First-principles data

Task: estimate the r²SCAN+rVV10 on rev-vdW-DF2 geometries result for an ordered monolayer of the alcohol C12H26O (R-OH → RO* + H*, R = dodecyl, H* on a surface anion) on bare tetragonal SrTiO3(001), SrO-ended (remark: not checked against measurements; a small difference, which magnifies errors).
Answer: differential reaction energy per molecule from 3.30 to 4.95 molecules/nm² (negative = favorable) -2.2 eV